Computed values

HISS gives interstitial Co in monoclinic HfO2 (P21/c) (net spin 0 μB at charge -1 and 1 μB at charge -2) (remark: a lower electronic state was found; one charge is never the lowest (negative U); one vibration describes it poorly; from an extrapolated curve; such values missed their lab check) a Huang Rhys factor (charge -2, from the geometry of charge -1) of 36.

DFT (LDA) gives an SnS-type monolayer of SnSe (at +4% strain along the zigzag axis with the other axis held, in a form with the polar displacement turned along the zigzag axis, on the polar form's lattice) (remark: not checked against measurements; the polar form is unstable) an energy relative to the polar form of -14.76 meV per 4-atom cell.